Within GGA-PBEsol, CdCu2Li (P63/mmc) is found to have a volume of 14.6 Å³ per atom. A neutral O vacancy (next to 1 Si) in HfSiO4 (Cmmm) (24-atom cell) was studied in HSE06@PBE, where its calculated largest E_g near the Fermi energy equals 2.468 eV and its calculated energy of the lowest unoccupied state relative to the highest occupied state equals 1.692 eV. As measured, undoped HfSiO4 (amorphous) has a band gap of 6.0 eV. The v(Ga)^× defect in Al2GaInO6 (R3) (supercell of 40 atoms) was studied in GGA-PBEsol, where its average nearest-neighbor outward relaxation at the defect site equals 0.176 angstrom and its largest displacement magnitude among host-lattice atoms equals 0.260 angstrom. ordered Hf0.6Zr0.4N (C2/m) was studied in GGA-PBEsol, where its average DOS within approximately ±0.4 eV of the Fermi level equals 0.319 states/eV per atom.